[AM05] Y3Ni2Ag3 (P-62m): average DOS within approximately ±0.2 eV of the Fermi level = 0.718 states/eV per atom
[optB88-vdW] TiW2Al5 (P4/mmm, no. 123), +1% uniaxial strain along [110], other dimensions held: average DOS within approximately ±0.2 eV of the Fermi level = 0.642 states/eV per atom
[DFT-r2SCAN] MoW (P4/nmm): average DOS within approximately ±0.2 eV of the Fermi level = 0.481 states/eV per atom, average band velocity magnitude at E_F = 5.356 10⁵ m/s
[DFT-r2SCAN] Zr2CdAl (P4/mmm, no. 123): average DOS within approximately ±0.2 eV of the Fermi level = 0.699 states/eV per atom, average band velocity magnitude at E_F = 3.836 10⁵ m/s, modulus of rigidity (Hill average) = 43.74 GPa, VRH Young's modulus = 114.2 GPa, elastic stiffness constant C11 = 132.8 GPa, elastic stiffness constant C12 = 88.54 GPa
[DFT (LDA)] CrCo2Ge Heusler alloy: average DOS within approximately ±0.2 eV of the Fermi level = 0.723 states/eV per atom, average band velocity magnitude at E_F = 1.692 10⁵ m/s, spin polarization near E_F = 87.95 %, maximum spin magnetic moment on a single atom = 1.959 μ_B
[DFT-r2SCAN] Pb2Se3 (R-3m, no. 166), on the lattice of Sn2Se3: average DOS within approximately ±0.2 eV of the Fermi level = 0.477 states/eV per atom
[rSCAN] TiCo2IrSi5 (P3m1, no. 156), +1% biaxial strain in the (0001) plane, other dimensions held: average DOS within approximately ±0.2 eV of the Fermi level = 0.491 states/eV per atom
[rVV10] MoTaS4 (P-6m2, no. 187): average DOS within approximately ±0.2 eV of the Fermi level = 0.410 states/eV per atom
[DFT-r2SCAN] Ca3Cd2Ge4 (C2/m, no. 12), on the lattice of Ca3In2Ge4: average DOS within approximately ±0.2 eV of the Fermi level = 0.314 states/eV per atom
[BEEF-vdW] BC2V6 (R-3), +0.5% biaxial strain in the (0001) plane: average DOS within approximately ±0.2 eV of the Fermi level = 0.842 states/eV per atom
[LAK] D019 Ti3In (P63/mmc): average DOS within approximately ±0.2 eV of the Fermi level = 0.842 states/eV per atom
[DFT (LDA)] Ti3Pd2PtIn3 (P-62m, no. 189): average DOS within approximately ±0.2 eV of the Fermi level = 0.876 states/eV per atom, maximum spin magnetic moment on a single atom = 0.000 μ_B
[DFT-PBEsol] La3Pt2CuIn3 (P-62m, no. 189), +1.5% shear strain between [0001] and [1-100]: average DOS within approximately ±0.2 eV of the Fermi level = 0.618 states/eV per atom, strain energy per atom = 0.814 meV/atom, stress in shear = 0.760 GPa
[TM] Zr3AlN (Cmcm), +1.6% biaxial strain in the (010) plane: average DOS within approximately ±0.2 eV of the Fermi level = 0.558 states/eV per atom
[DFT-HSE06] AuCuO2 (R-3m, no. 166): average DOS within approximately ±0.2 eV of the Fermi level = 0.315 states/eV per atom, average band velocity magnitude at E_F = 4.784 10⁵ m/s
[DFT-r2SCAN] Ti3NbFe (C2/m), at 8 GPa: average DOS within approximately ±0.2 eV of the Fermi level = 0.908 states/eV per atom